We ran DFT-PBEsol on a neutral Zn vacancy (site 2 of 6) in MgZn6Se5Te2 (R3m) (42-atom cell, from the pure elements) and found that its E_f is 1.58 eV.